N-vacancy–2F complex near the interface of a Si3N4 overlayer on the polar GaN faces, 1.4 Å from the Si3N4/Ga-face GaN(0001) interface (interface 1), on the GaN side by HISS (remark: one site in one model; shallow levels aren't counted; the defect moves or rebonds away from this site; a charge that is stable in HSE06 wasn't tried in r2SCAN) -> lowest-energy charge state with the Fermi level at the GaN valence band edge 1 e, stable charge state at the CBM of GaN -1 e
Cl at the Σ9 symmetric tilt GB in bcc W with boundary plane (114) and tilt axis [1-10], interstitial, 1.17 solute atoms/nm² by LAK + Landauer transport (remark: the same calculation in r2SCAN missed its lab check on pure metals' clean boundaries; may not be converged) -> solute-induced increase in specific grain boundary resistance 0.18 fΩ m², specific resistance 1.72 fΩ m², electron reflection coefficient R (mean) 56.9 %, G/A (Landauer) 0.3303 ×10¹⁵ S/m²
GeSe glass, one H2 molecule, static, min.-energy site, 1 cell, d(center–nearest atom) = 2.78 Å in pristine glass, min. contact d(H···Se) = 2.73 Å by r2SCAN+rVV10 (remark: a learned potential made the glass) -> highest harmonic frequency of the guest (host atoms fixed) 4230 cm-1, 2nd highest harmonic frequency of the guest (host atoms fixed) 450 cm-1, 3rd highest harmonic frequency of the guest (host atoms fixed) 400 cm-1, 4th highest guest harmonic frequency in the frozen-host approximation 360 cm-1, 5th highest guest harmonic frequency in the frozen-host approximation 220 cm-1, 6th highest guest harmonic frequency in the frozen-host approximation 170 cm-1
aqueous Si(OH)3-CH2SiH3 + HF reaction (Si-C cleavage, SiC or SiCO cluster model), 6 extra explicit H2O, [etchant] = 1 M, dissociative mechanism by PBE0-D3(BJ)/SMD//B3LYP-D4 (remark: this method missed its lab check; the change with temperature is unreliable) -> log10 of the per-bond transition state theory rate in s⁻¹ at 80 °C in 1 M etchant -11.6
HfB2 (space group P6/mmm, No. 191), bismuth diffusing by the vacancy mechanism, Hf-site substitutional–vacancy pair, vacancy also on the Hf site by DFT-r2SCAN -> Bader charge on Bi in the most stable configuration 0.94 e, Bi magnetic moment in the lowest-energy configuration 0 Bohr magnetons, defect relaxation volume in the ground state 6.2 Å³, shortest Bi–B interatomic distance in the most stable configuration 2.45 angstrom, shortest Bi–Hf interatomic distance in the most stable configuration 3.00 angstrom
F/NH-terminated β-Si3N4(0001) (6.0 F/nm², 6.0 NH/nm²), ligand transfer F* + In(CH3)3 → CH3* + InF(CH3)2, which hands CH3 to a top Si atom (originally bonded to 3 N and 1 F), surface unit cell of 1.50 nm² by r2SCAN+rVV10 -> zero-point correction to the activation barrier from the adsorbed state 0.04 eV, zero-point energy correction to the transition-state energy, relative to the separated reactants 0.08 eV, zero-point energy contribution to the adsorption energy prior to reaction 0.04 eV, ZPVE correction to ΔE_rxn (separated products relative to separated reactants) 0.04 eV
Si/ZrN(100) (single adatom, bare surface) by RPBE (remark: not checked against measurements; the program warned about an electronic state) -> E_ads (vs. isolated atom, negative = bound) -4.257 eV
diamond cubic Si (space group Fd-3m, No. 227), interstitial chlorine atom, charge 0, spin 1/2, about C2 symmetry, nucleus: Si with 4 Si at 2.35 to 2.36 Å, 4.46 Å from the atom with the most spin, mean of 2 alike by DFT-HSE06 (remark: the cell is far too small for this state; sensitive to the k-mesh; rough, as it's sensitive to the k-mesh; the isotropic part lacks core polarization) -> isotropic hyperfine interaction with the ²⁹Si nucleus -14.1 MHz, b(²⁹Si) (A∥ = a + 2b) -0.32 MHz
GaAs(110) (clean surface), C atom (bonded to 2 H, C and Ga; C-C 1.53 Å, C-Ga 2.06 Å) of intact adsorbed GaEt3, surface concentration Γ = 0.74 nm⁻² by PBEsol ΔSCF on r2SCAN+rVV10 geometries (remark: its lab check passed, but had no case like this; at best metastable, as a reacted form is lower) -> EB(C 1s) (adsorbate-free surface E_vac = 0, calibrated to one experimental line) 288.46 eV
In-Zn-O in the amorphous phase (In:Zn at. ratio 2:1), O atom (bonded to 4 In; 3.72 Å from the defect) at an O vacancy (charge +2; the missing O was bonded to 3 In; nearest metals In at 2.3 Å, In at 2.7 Å, In at 2.8 Å, Zn at 2.9 Å and Zn at 3.0 Å) by HSE06 on r2SCAN geometries (remark: such values missed their lab check; a learned potential made the glass; includes a lasting rearrangement of the glass) -> C_Q(¹⁷O) 2.46 MHz
a C vacancy near the interface of nitrided SiO2 on the polar faces of 4H-SiC, 3.2 Å into the 4H-SiC from interface 2, the C face, (000-1), of 4H-SiC against nitrided SiO2, at a site bonded to 4 Si by DFT-HSE06 (remark: one site in one model; involves a charge that breaks a bond of the interface's own) -> net magnetic moment (spin only) in charge state -1 1 Bohr magnetons, R_min(Si-Si) across the vacancy (charge -1) 2.70 angstrom, largest atomic Hirshfeld spin population, on Si, charge state -1 0.33 Bohr magnetons
Al dangling bond (backed by three N) with added NH2 near the interface of Si3N4 on the polar faces of Al0.25Ga0.75N, interface 1: metal-face Al0.25Ga0.75N(0001)/Si3N4, 0.7 Å into Al0.25Ga0.75N by HISS (remark: one site in one model; shallow levels aren't counted; a lower structure may be missing; its depth differs with its charge) -> charge state stable throughout the band gap of Al0.25Ga0.75N 0.00 e
Nb2N (space group P-31m), C trapped at a vacancy of Nb, C next to 5 Nb and 2 N, including the vacancy's formation, C taken from diamond, removed Nb referred to the pure element by r2SCAN+rVV10 on rescaled r2SCAN geometries (remark: not checked against measurements; a site further from the vacancy may bind it more) -> E_sol (no ZPE) 2.57 eV
amorphous multicomponent oxide with In, Ga and Zn cations in a mole ratio of 3:2:1, O atom (bonded to 2 Ga and 1 Zn; to 2 Ga and 2 Zn without the defect; 3.66 Å from the defect) at interstitial H (charge -1; as a hydroxyl; nearest metals Ga at 2.4 Å, In at 2.8 Å, Zn at 2.9 Å, Zn at 3.0 Å and Ga at 3.6 Å) by DFT-r2SCAN (remark: such values missed their lab check; a learned potential made the glass; it may ionize in a larger cell; metals trap two of the electrons, and in HSE06 such forms are almost never as stable as charge +1; includes a lasting rearrangement of the glass; the sign means little, as η is near 1) -> C_Q(¹⁷O) -3.69 MHz, asymmetry parameter η of the electric field gradient tensor 0.97
hydroxylated (101) surface of α-cristobalite SiO2 with 4.9 single silanol groups nm⁻², etch step (*O)SiF3 + HF(g) + NH3(g) → *OH + NH3(g) + SiF4(g) (HF breaking the last Si-O back bond, with NH3 as the proton's relay; once the site has reacted with 2 HF), surface unit cell of 1.63 nm² by ωB97M-V//r2SCAN+rVV10 (remark: not checked against measurements) -> net reaction energy including product desorption, relative to the separated reactants -0.10 eV, reaction energy from the separated reactants to the adsorbed products, before desorption -0.94 eV, energy required to desorb both product molecules into the gas phase 0.84 eV
ordered Hf0.5Zr0.5O2 (space group P-1, No. 2), indium-on-zirconium substitution, ordered alloy by DFT-HSE06 (remark: a charge may not be stable; a further charge may be stable; not checked against measurements) -> most positive stable charge state 1 e
conversion of Si(NH2)3(NHSi(OH)3) and H2O into Si(NH2)4 and Si(OH)4 in water, purely implicit solvation in pure water, undissociated molecules at 1 M by r2SCAN-D4/SMD//B3LYP-D4 (remark: checked against only a few measurements) -> ΔG_rxn at 25 °C -31.7 kJ mol⁻¹
fully strained Al0.25Ga0.75N epilayer on GaN(0001), Al atom (bonded to 3 N at 1.85 Å; 2.1 Å from the defect's centre; 1.4 Å into the Al0.25Ga0.75N from the interface at the Ga face (0001) of GaN) at an N vacancy (charge +1; 3.5 Å into the Al0.25Ga0.75N from the interface at the Ga face (0001) of GaN) in a stack by r2SCAN ΔSCF on HSE06 geometries (remark: atoms' shifts narrowly missed their lab check; one small model of the interface; the alloy is an ordered stand-in; the frozen core made Al's shifts 12% off in test molecules) -> XPS binding-energy shift of Al 2p from the same atom's defect-free value 0.79 eV
4H-SiC (space group P6_3mc, No. 186), calcium-on-silicon substitution, 4H polytype, charge +1, spin 3/2, on the quasi-cubic site of Si, about Cs symmetry, nucleus: C with 3 Si at 1.85 to 1.86 Å and 1 Ca at 2.25 Å, with the most spin, mean of 2 alike by PBEsol on HSE06 geometries (remark: a state with opposed spins is lower; the ground state is unsure) -> isotropic ¹³C hyperfine coupling constant 11.1 MHz, dipolar part of the ¹³C hyperfine interaction, (A∥ − A_iso)/2 14.1 MHz, Voronoi spin population of the atom 0.449 electrons
fluorite CaF2, pair made of an interstitial hydrogen atom and a calcium monovacancy, charge -1, C2v symmetry, local vibrational mode: the highest of 4, a bend or wag of H across its bonds to F and F by RPBE at r2SCAN's lattice -> ω_harm (72-site cell, 1 k-point) 1388 cm-1
short-circuited Pt(111)/wurtzite AlN(0001)/Pt(111) capacitor, 8 cation planes thick, fcc Pt strained to fit the film, abrupt single-domain model, with 1 N removed and 1 O added for each outermost cation at its top interface, polarized toward the top interface by HSE06 band edges on the r2SCAN+rVV10 line-up (remark: this method missed its lab check; an electrode reconstructed) -> electron barrier height for polarization directed away from the interface 3.48 eV, Schottky barrier for electrons ΦBn (P toward the contact) 0.83 eV, p-type Schottky barrier with polarisation pointing away from the interface 2.11 eV, hole injection barrier at the electrode to which the polarization points 4.76 eV
In-Ga-O in the amorphous phase (In:Ga at. ratio 1:2), O atom (of a hydroxyl; neighbours Ga at 2.03 Å (which has 5 O), Ga at 2.03 Å (5 O), In at 2.15 Å (6 O); H at 0.971 Å; 0.97 Å from the defect) at an O vacancy holding two H (charge +2; as one H on metal and a hydroxyl; the missing O was bonded to 2 In and 1 Ga; nearest metals Ga at 1.9 Å, In at 2.7 Å, Ga at 3.0 Å, Ga at 3.2 Å and In at 3.4 Å) by LAK on r2SCAN geometries (remark: such values missed their lab check; a learned potential made the glass) -> C_Q(¹⁷O) -6.73 MHz, asymmetry parameter η of the electric field gradient tensor 0.35
hydroxyl-covered monoclinic HfO2(-111) with OH densities of 2.3 nm⁻² (terminal) and 2.3 nm⁻² (bridging), C atom (bonded to H and 2 C; one of 5 alike) of intact adsorbed PhSH, surface concentration Γ = 0.76 nm⁻² by PBEsol ΔSCF on r2SCAN+rVV10 geometries (remark: not checked against measurements) -> core-level C 1s binding-energy shift (relative to C bonded to H and 2 C in gaseous PhSH, a mean over 5 such atoms) -0.59 eV
Ru(0001) surface with a (2×2) overlayer of O in hcp hollows at 0.25 ML coverage, band of the symmetric Pt-C stretch of CH3 bonded to Pt (one mode per cell) at the reacting site after the step Pt(MeCp)Me3 → C9H15Pt* + H* (Pt(MeCp)Me3 dissociates at a C-H bond of the ring's methyl), 1.0 nm² supercell by r2SCAN+rVV10 (remark: such values missed their lab check in r2SCAN+rVV10; the product may have lower forms) -> harmonic frequency ω 567 cm-1, harmonic wavenumber after deuteration (H → D) 520 cm-1
In-Zn-O in the amorphous phase (In:Zn at. ratio 1:2), In atom (bonded to 6 O; 2.78 Å from the defect) at interstitial H (charge -1; as a hydroxyl; nearest metals Zn at 2.5 Å, Zn at 2.7 Å, In at 2.8 Å, Zn at 2.8 Å and In at 3.1 Å) by DFT-r2SCAN (remark: not checked against measurements; a learned potential made the glass; it may ionize in a larger cell; metals trap two of the electrons, and in HSE06 such forms are almost never as stable as charge +1; includes a lasting rearrangement of the glass; without the cell's charged background, about 0.2 eV higher per unit of positive charge; with the core hole its sign may differ) -> initial-state In 1s core-level binding energy shift relative to the In average in the defect-free film -0.02 eV, ΔEB(In 1s, initial state) with respect to the same site in the defect-free cell -0.04 eV
wurtzite AlN (space group P6_3mc, No. 186), pair made of a carbon-on-nitrogen substitution and a carbon-on-nitrogen substitution, most stable configuration of each charge state by DD-r2SCAN (remark: the spin is unsure; not checked against measurements) -> transition level (2+/0) above Ev 1.82 eV, pressure coefficient of the (+2/0) transition level relative to the valence band maximum -19 meV/GPa, pressure coefficient of the (+2/0) transition level relative to the conduction band, as depth below the CBM 63 meV/GPa
hydroxylated m-ZrO2(-111) at a bridging OH coverage of 4.5 nm⁻², C atom (in C6H16HfN2; bonded to 3 H and C; one of 2 alike) of the adsorbed product of the step O-H* + O-Hf(NEtMe)3* → (O)2Hf(NEtMe)2* + HNEtMe (earlier: Hf(NEtMe)4 binds at O-H and loses NEtMe as HNEtMe), surface concentration Γ = 0.75 nm⁻² by r2SCAN ΔSCF on r2SCAN+rVV10 geometries (remark: not checked against measurements; the product may have lower forms) -> C 1s core-level shift vs. C bound to 3 H and another C in gas-phase TEMAH -0.59 eV, ΔEIS(C 1s) vs. C bonded to 3 H and C in gaseous Hf(NEtMe)4 0.11 eV, screening contribution to the C 1s CLS relative to gas-phase TEMAHf (C bonded to 3 H and C) -0.70 eV
In-Ga-O in the amorphous phase (In:Ga at. ratio 3:1), O atom (bonded to 4 In; 3.74 Å from the defect) at an O vacancy with one H 2.6 Å away (charge -1; as H on metal; the missing O was bonded to 3 In; the metals nearest to the vacant site are In at 1.6 Å, In at 2.2 Å, In at 2.5 Å, In at 2.8 Å and Ga at 3.0 Å) by HSE06 on r2SCAN geometries (remark: such values missed their lab check; a learned potential made the glass; it may ionize in a larger cell; metals trap two of the electrons, and in HSE06 such forms are almost never as stable as charge +1) -> C_Q(¹⁷O) 2.65 MHz
H_i close to the Ge(001)–Al2O3 boundary, 0.7 Å into the amorphous Al2O3 from interface 1, the upper (001) face of Ge against Al2O3, bonded to 1 O at charge +1, bonded to 1 O at charge -1 by DFT-HSE06 (remark: one site in one model; one charge is only metastable; includes a wider rearrangement of the stack; the H stays a proton, with its electrons on the stack's own atoms; its depth differs with its charge; this method missed its lab check) -> 0/-1 trap level above the valence band edge of amorphous Al2O3 1.18 eV, trap level (0/-1) below EC of a-Al2O3 4.26 eV
β-Ga2O3, niobium-on-gallium substitution, Ga(oct) site, q = +1, 1 unpaired electron, phonon scattering by free carriers omitted, 1×10^20 cm^-3 defects by HSE06 (partly with r2SCAN force constants) + T-matrix and Boltzmann transport (remark: the same calculation in r2SCAN missed its lab check on dopants that give free carriers; the defect's scattering is probably a little low; leaves out scattering by the defect's spin or reorientation) -> average phonon-defect relaxation rate 1/τ at 1.5 THz, force-constant change only 0.47 ns⁻¹, average phonon-defect relaxation rate 1/τ at 2 THz, force-constant change only 3.3 ns⁻¹, average phonon-defect relaxation rate 1/τ at 3 THz, force-constant change only 28 ns⁻¹, average phonon-defect relaxation rate 1/τ at 4 THz, force-constant change only 46 ns⁻¹, average phonon-defect relaxation rate 1/τ at 6 THz, force-constant change only 28 ns⁻¹
an adlayer of SiCl on Si/Ti-terminated Ti5Si3(0001), 1.44 nm² cell by r2SCAN+rVV10//rev-vdW-DF2 (remark: not checked against measurements; run without spin, with rev-vdW-DF2's change with spin added; the program warned about an electronic state) -> E_f/adsorbate (mean) at 0.7 per nm², gas references SiH4, HCl and H2 -1.73 eV, E_f/adsorbate (mean) at 2.1 per nm², gas references SiH4, HCl and H2 -1.75 eV, E_f/adsorbate (mean) at 11.1 per nm², gas references SiH4, HCl and H2 -1.14 eV
heavily doped AlSb (F-43m) with 1.56% substitution of Al by Be ([Be] = 2.7×10²⁰ cm⁻³), periodically arranged neutral dopants, cell fixed to the undoped r2SCAN+rVV10 one by DFT-r2SCAN (remark: not checked against measurements) -> mean linear eigenstrain of the cell -0.134 %, solute lattice expansion coefficient (linear strain per solute number density) -5.00 Å³, computed bandgap shift caused solely by the dopants' lattice strain -0.006 eV